First-principles data

B2GP-PLYP-D3(BJ)//ωB97X-D3(BJ) gives the gas-phase dissociative electron attachment e⁻ + ZrCl3(OEt) → ZrCl3 + OEt⁻ (remark: not checked against measurements) a thermochemical threshold E_th(0 K) of 3.53 eV.
r2SCAN+rVV10//rev-vdW-DF2 gives *SiN(CH3)2 → *N(CH3)2 + *Si over Mo(321) (remark: not checked against measurements) a reaction energy with each species adsorbed separately of -0.86 eV.
PBEsol on r2SCAN geometries gives migration of the Ru_N–V_N pair in TiAlN2 (I41/amd) (an ordered alloy) (remark: not checked against measurements; a lower path may be missing; activation energies built on it missed their lab check) a 3D migration barrier of 3.48 eV and an E_saddle,max (solute hops) − E_min (solute–vacancy pair) of 3.48 eV.
r2SCAN+rVV10 gives a polar o-phase (Pca21) Hf0.5Zr0.5O2 (001) film with 6 layers of metal ions and vacuum on both sides (polar axis c, Hf and Zr in alternate planes, with 1 × (OH⁻ added on the positive face and H⁺ added on the negative face) per 26 Å² cell) (remark: not checked against measurements; sensitive to the arrangement of H; the k-mesh can miss a band edge) a bulk-based EA of the positively polarized surface of 2.26 eV and an E_vac − E_CBM(bulk) at the negative polar face of 2.12 eV.
r2SCAN+rVV10//rev-vdW-DF2 predicts that the reaction PH3* → PH2* + H* on Rh(111) (remark: the same calculation in rev-vdW-DF2 missed its lab check; the saddle is mainly another motion than the bond's breaking; the slab's lower magnetic state isn't used) has an E_a from the adsorbed reactant of 0.08 eV and a transition-state energy referenced to the vapor-phase reactant of -1.88 eV.
transition-state theory with Eckart tunneling on PBE0-D3(BJ)//ωB97X-D3(BJ) gives the gas-phase ligand exchange Rh(CH2CHCH2)(CO)2 + Si2H6 → RhH(CO)2 + CH2CHCH2SiH2SiH3 (remark: not checked against measurements; a lower saddle may exist) a log₁₀ of the second-order rate constant (cm³ molecule⁻¹ s⁻¹) in the infinite-pressure limit at 100 °C of -23.3, a log₁₀ of the second-order rate constant (cm³ molecule⁻¹ s⁻¹) in the infinite-pressure limit at 200 °C of -20.4, a log₁₀ of the second-order rate constant (cm³ molecule⁻¹ s⁻¹) in the infinite-pressure limit at 300 °C of -19.3 and a log₁₀ of the second-order rate constant (cm³ molecule⁻¹ s⁻¹) in the infinite-pressure limit at 400 °C of -18.6.
DFT-LDA predicts that planar-constrained hexagonal h-AlN with 25% of the cations replaced by Y (stress-free, one quasi-random Al36Y12N48 cell) (remark: not checked against measurements) has a total energy difference with respect to the wurtzite phase of 190.7 meV per formula unit.
r2SCAN+rVV10//rev-vdW-DF2 gives iridium (111) substrate carrying an adsorbed layer of atomic hydrogen (1.03 nm² cell) a ΔE_f per adsorbate at 1.0 nm^-2 vs. H2(g), mean of -0.62 eV, a ΔE_f per adsorbate at 3.9 nm^-2 vs. H2(g), mean of -0.61 eV, a ΔE_f per adsorbate at 5.8 nm^-2 vs. H2(g), mean of -0.59 eV, a ΔE_f per adsorbate at 7.8 nm^-2 vs. H2(g), mean of -0.58 eV, a ΔE_f per adsorbate at 9.7 nm^-2 vs. H2(g), mean of -0.57 eV and a ΔE_f per adsorbate at 11.6 nm^-2 vs. H2(g), mean of -0.56 eV.